crystal & system & functional & remark & result \\
\hline
(100) face of bare copper & ordered monolayer of the phosphonic acid C6H7O3P (R-PO(OH)2 → RPO3* + H2, R = phenyl), molecular coverage 3.94 nm⁻², 2 per periodic cell & rev-vdW-DF2 & this kind of calculation missed its lab check & z$_{max}$(molecules) − z$_{max}$(uncoated surface), excluding H atoms 6.8 angstrom \\
(Mg, Ta)-codoped w-AlN with Mg on 4.17% and Ta on 2.08% of cation sites & zero pressure, one Al$_{45}$Mg$_{2}$TaN$_{48}$ SQS, single-domain state & r2SCAN+rVV10 & not checked against measurements & piezoelectric coefficient e$_{33}$ 1.62 C m⁻²; piezoelectric coefficient e$_{31}$ -0.61 C m⁻²; piezoelectric coefficient e$_{15}$ -0.31 C m⁻²; e31,f piezoelectric coefficient of a substrate-clamped film -1.11 C m⁻² \\
atomic C adsorbed on Al/Ni-terminated NiAl(110) precovered with 8.5 CO per nm² & 0.94 nm² cell & r2SCAN+rVV10//rev-vdW-DF2 & the same calculation in rev-vdW-DF2 missed its lab check on clean surfaces; the surface itself rearranges & E$_{f}$ (vs. CH$_{4}$(g), H$_{2}$(g)) 3.65 eV; adsorption energy difference from the bare surface (positive if weaker) 1.58 eV \\
amorphous InGaZnO4 & Ga atom (bonded to 4 O; 3.92 Å from the defect) at interstitial H (charge -1; as H on metal; nearest metals Zn at 1.8 Å, Ga at 1.8 Å, In at 2.1 Å, In at 2.7 Å and Zn at 3.1 Å) & r2SCAN meta-GGA & such values missed their lab check; a learned potential made the glass; usually not the lowest form at this charge & ⁷¹Ga NMR quadrupolar coupling parameter C_Q -11.2 MHz; quadrupolar asymmetry parameter η$_{Q}$ 0.88 \\
Si(100)-(2×1), with one OH and one H on each dimer, and every OH on the same side of the row & O atom (in C5H2F6O2; bonded to C, and to Si of the surface; accepting an H bond from O) of reacted hexafluoroacetylacetone (enol) (inserted into a surface Si-Si bond), coverage 0.85 per nm² & PBEsol ΔSCF on r2SCAN+rVV10 geometries & not checked against measurements; other products may be lower & core-level O 1s binding-energy shift (relative to O bonded to C in gaseous Hhfac) -2.12 eV \\
HCl attack on a ZrF$_{3}$-OZr(OH)$_{3}$ cluster representing ZrO$_{2}$ with Zr–O bond rupture in aqueous medium & 3 extra explicit H2O, [preassociated etchant] = 1 M, via initial coordination of the entering group to the metal & LC-ωPBE-D3(BJ)/SMD//B3LYP-D4 & this method missed its lab check; the metal has fewer neighbors than in many solids, so may react far more easily than its film; the metal may hold too few waters; ωB97M-V's barriers on metals are below measured ones; forms with a further bridge, which can be much lower, were left out & Gibbs free energy barrier at 25 °C (largest rise from the reactants or any preceding minimum, including off-path minima) 57.7 kJ/mol; log10(k$_{Eyring}$/s⁻¹) per bond at 25 °C with 1 mol/L pre-associated etchant 2.7 \\
L12 TiIr$_{3}$ & (111) single crystal, transport along [10$\bar{1}$], fully diffuse surface scattering (p = 0) & r2SCAN + a Boltzmann size-effect model & not checked against measurements; its bulk resistivity comes from a calculation that missed its lab check & film resistivity ρ at t = 5 nm, T = 295 K 20.7 micro-ohm cm; film resistivity ρ at t = 10 nm, T = 295 K 16.7 micro-ohm cm; film resistivity ρ at t = 20 nm, T = 295 K 14.6 micro-ohm cm \\
interstitial hydrogen in amorphous indium gallium zinc oxide (In:Ga:Zn = 2:1:2) & q = +1, hydroxyl site: O coordinated by Zn (2.03 Å), Zn (2.10 Å), In (2.23 Å), next O 2.31 Å away from H & r2SCAN meta-GGA & a learned potential made the glass; this method's wavenumbers just missed their lab check & ω(O-H), harmonic stretch 3574 cm-1; bond length d(O-H) 0.976 angstrom; Bader net charge on hydrogen 0.60 e \\